Calculated properties

According to r²SCAN+rVV10, a shorted capacitor of wurtzite Al0.67Sc0.33N (0001) on Pt(111) and under Zr-ended ZrN(111) (8 cation planes thick, ordered alloy with zigzag chains of the rarer cation, fcc Pt and rock-salt ZrN strained to fit the film, abrupt single-domain model, polarized away from the top interface, planes counted from the interface that the polarization points away from) (remark: not checked against measurements) has an out-of-plane polar cation–anion displacement in cation layer 1 of 0.55 Å, an out-of-plane polar cation–anion displacement in cation layer 2 of 0.54 Å, an out-of-plane polar cation–anion displacement in cation layer 3 of 0.54 Å, an out-of-plane polar cation–anion displacement in cation layer 4 of 0.54 Å, an out-of-plane polar cation–anion displacement in cation layer 5 of 0.54 Å and an out-of-plane polar cation–anion displacement in cation layer 6 of 0.54 Å.
At the r²SCAN+rVV10 level, an MFM capacitor of tetragonal (P4mm) PbZr$_{0.5}$Ti$_{0.5}$O$_3$ (001) with its Co-terminated CoAl(001) top and bottom electrodes shorted (17 cation planes thick, ending in (Zr,Ti)O2, ordered alloy, CsCl-type CoAl strained to fit the film, abrupt single-domain model, planes counted from the interface that the polarization points away from) (remark: not checked against measurements) shows an out-of-plane polar cation–anion displacement in cation layer 1 of 0.32 Å, an out-of-plane polar cation–anion displacement in cation layer 2 of 0.39 Å, an out-of-plane polar cation–anion displacement in cation layer 3 of 0.32 Å, an out-of-plane polar cation–anion displacement in cation layer 4 of 0.42 Å, an out-of-plane polar cation–anion displacement in cation layer 5 of 0.32 Å and an out-of-plane polar cation–anion displacement in cation layer 6 of 0.42 Å.
According to r²SCAN+rVV10, a wurtzite Al$_{0.67}$Sc$_{0.33}$N(0001) thin-film capacitor with its top and bottom Mo(110) electrodes shorted together (8 cation planes thick, ordered alloy with zigzag chains of the rarer cation, bcc Mo strained to fit the film, abrupt single-domain model, with Al in place of the metal of the electrode's first plane at its top interface, polarized away from the top interface, planes counted from the interface that the polarization points away from) (remark: not checked against measurements; an electrode reconstructed) has an out-of-plane polar cation–anion displacement in cation layer 1 of 0.54 Å, an out-of-plane polar cation–anion displacement in cation layer 2 of 0.53 Å, an out-of-plane polar cation–anion displacement in cation layer 3 of 0.53 Å, an out-of-plane polar cation–anion displacement in cation layer 4 of 0.53 Å, an out-of-plane polar cation–anion displacement in cation layer 5 of 0.53 Å and an out-of-plane polar cation–anion displacement in cation layer 6 of 0.53 Å.
At the r²SCAN+rVV10 level, the short-circuited Rh/o-Hf$_{0.5}$Zr$_{0.5}$O$_2$/Rh heterostructure (polar Pca2_1 phase, all layers (111)-oriented) (6 cation planes thick, ordered alloy, fcc Rh strained to fit the film, abrupt single-domain model, polarization counted from cubic fluorite, polarized from bottom to top, with one O vacancy just under cation plane 6 from the bottom (by its place in the cubic fluorite), on a site that is fourfold in the bulk, one per 45 Å², neutral cell, planes counted from the interface that the polarization points away from) (remark: not checked against measurements) shows an out-of-plane polar cation–anion displacement in cation layer 1 of 0.13 Å, an out-of-plane polar cation–anion displacement in cation layer 2 of 0.17 Å, an out-of-plane polar cation–anion displacement in cation layer 3 of 0.16 Å, an out-of-plane polar cation–anion displacement in cation layer 4 of 0.15 Å, an out-of-plane polar cation–anion displacement in cation layer 5 of 0.14 Å and an out-of-plane polar cation–anion displacement in cation layer 6 of 0.46 Å.
According to r²SCAN+rVV10, a short-circuited Ru(0001)/ZrO$_2$(111)/Ru(0001) capacitor with a polar Pca2_1 film (6 cation planes thick, hcp Ru strained to fit the film, abrupt single-domain model, polarization counted from cubic fluorite, with 1/2 O added and 1/2 H added for each outermost cation at its top interface, polarized toward the top interface, planes counted from the interface that the polarization points away from) (remark: not checked against measurements) has an out-of-plane polar cation–anion displacement in cation layer 1 of 0.19 Å, an out-of-plane polar cation–anion displacement in cation layer 2 of 0.21 Å, an out-of-plane polar cation–anion displacement in cation layer 3 of 0.21 Å, an out-of-plane polar cation–anion displacement in cation layer 4 of 0.21 Å, an out-of-plane polar cation–anion displacement in cation layer 5 of 0.20 Å and an out-of-plane polar cation–anion displacement in cation layer 6 of 0.23 Å.